DFT results

Within hybrid DFT (HSE06), Ni_Al in cubic aluminum arsenide (remark: this method missed its lab check on levels) is found to have an emission FWHM at 300 K for electron capture in charge state 0 of 0.26 eV.

C_B in h-boron nitride was studied in hybrid DFT (HSE06) (remark: this method missed its lab check on levels), where its free-to-bound emission linewidth at 300 K (hole capture in charge state 0) equals 0.63 eV.

Rh on Ti's site in tetragonal BaTiO3 in P4mm was studied in DD-RSH-CAM (remark: the perfect host is probably unstable at 0 K), where its free-to-bound emission linewidth at 300 K (hole capture in charge state -2) equals 0.76 eV.

W_C in zinc-blende silicon carbide was studied in hybrid DFT (HSE06), where its free-to-bound emission linewidth at 300 K (hole capture in charge state +1) equals 0.39 eV.

Within hybrid DFT (HSE06), Li_i in ferroelectric orthorhombic zirconia (remark: the carriers may be the host's own; a lower state may be missing; this method missed its lab check on levels) is found to have a free-to-bound emission linewidth at 300 K (hole capture in charge state 0) of 0.67 eV.

Na on Al's site in alpha-Al2O3 in R-3c was studied in hybrid DFT (HSE06), where its emission FWHM at 300 K for electron capture in charge state -1 equals 0.88 eV.

Ru on In's site in zinc-blende InP in F-43m was studied in hybrid DFT (HSE06), where its free-to-bound emission linewidth at 300 K (hole capture in charge state 0) equals 0.27 eV.

Within hybrid DFT (HSE06), Ba_Sc in monoclinic Al7ScN8 in #8 (alloy with ordered site occupancies) (remark: not checked against measurements) is found to have an emission FWHM at 300 K for electron capture in charge state 0 of 0.61 eV.

Within hybrid DFT (HSE06), Si_O in wurtzite beryllium oxide in #186 is found to have a free-to-bound emission linewidth at 300 K (hole capture in charge state 0) of 0.82 eV.

W_B in zinc-blende boron arsenide was studied in DD-RSH-CAM, where its free-to-bound emission linewidth at 300 K (hole capture in charge state -1) equals 0.18 eV.

Within DD-RSH-CAM, Ta on Cd's site in wurtzite CdS in P63mc is found to have an emission FWHM at 300 K for electron capture in charge state +3 of 0.36 eV.

Within hybrid DFT (HSE06), C on N's site in InAl7N8 in Cm (an ordered alloy, on the 2a site with 4 Al neighbours at a mean 1.92 Å) (remark: not checked against measurements) is found to have an emission FWHM at 300 K for electron capture in charge state 0 of 0.59 eV.

Within hybrid DFT (HSE06), C on Se's site in wurtzite CdSe in P63mc is found to have an emission FWHM at 300 K for electron capture in charge state 0 of 0.37 eV.

Within hybrid DFT (HSE06), interstitial Cl in C in Fd-3m (remark: a lower state may be missing; this method missed its lab check on levels) is found to have a free-to-bound emission linewidth at 300 K (hole capture in charge state -1) of 0.35 eV.

Fe_Si in β-silicon nitride was studied in hybrid DFT (HSE06) (remark: this method missed its lab check on levels), where its free-to-bound emission linewidth at 300 K (hole capture in charge state -2) equals 0.63 eV.

Ta_i in rutile titanium dioxide was studied in hybrid DFT (HSE06) (remark: a lower state may be missing; a less sure level; an unsure finite-size correction; the guest may have taken a host atom's site; this method missed its lab check on levels), where its free-to-bound emission linewidth at 300 K (hole capture in charge state +4) equals 0.65 eV.

Ge_Se in zinc-blende ZnSe was studied in DD-RSH-CAM, where its free-to-bound emission linewidth at 300 K (hole capture in charge state -1) equals 0.36 eV.

Within hybrid DFT (HSE06), Ti_Y in monoclinic Al3YN4 in #8 (alloy with ordered site occupancies) (remark: this method missed its lab check on levels) is found to have a free-to-bound emission linewidth at 300 K (hole capture in charge state 0) of 0.65 eV.

Within DD-RSH-CAM, Na_Ga in wurtzite gallium nitride is found to have an emission FWHM at 300 K for electron capture in charge state -1 of 0.49 eV.

Within DD-RSH-CAM, Ta_i in cubic calcium fluoride (remark: a lower state may be missing; this method missed its lab check on levels) is found to have a free-to-bound emission linewidth at 300 K (hole capture in charge state +3) of 0.91 eV.